Formula	Space group	Theory	Lowest optical phonon frequency at Γ (imaginary shown as negative) [cm^-1]
ZrNiSi3	P2/m	PBEsol	83.10
Au₅Li	P6̄2m, hexagonal	PBEsol	50.86
C16H11IO	P1	rVV10	33.06
Nb₈Mn	I4/mmm, tetragonal	GFN1-xTB (tight binding)	61.60
Cu₅AgSe	P4/mmm, tetragonal	SevenNet-0 (machine-learned potential)	79.18
HfRu₃N₄	C2/m, monoclinic	PET-MAD-S 1.6 (machine-learned potential)	-248.3
Pt2ZnSi2	C2/m	PBEsol	59.87
Ca₃Ag₂Ga	P4/mmm, tetragonal	HSE06	61.47
Fe₃Co₄Mn₃	P3m1, trigonal	MACE-MPA-0 (machine-learned potential)	42.20
Fe2Pt7	P-31m	EAM (force field)	65.74
MgNi₂Al	P4/mmm, tetragonal	LDA	175.5
Ba2In6Cd	P-3m1	r²SCAN	43.43
RuPt	P4/mmm, tetragonal	PBEsol	164.4
FeCo₄Mn	P6/mmm, hexagonal	rVV10	-116.3
ordered V₃Sn₀.₅Ge₀.₅	Pm3̄, cubic	PBEsol	119.6
Hg₃Mg₃SSe₅	P3m1, trigonal	PBEsol	17.99